Computed values

Cr2Co3Ni3S8 in F222; DFT-PBEsol; electronic density of states near the Fermi level (within about 0.4 eV) 0.803 states/eV per atom; spin polarization near the Fermi level -3.05 %; maximum spin magnetic moment on a single atom 0.859 Bohr magnetons; enthalpy of mixing ΔH_mix from the P-43m end members CrNi3S4 and CrCo3S4 3.276 meV/atom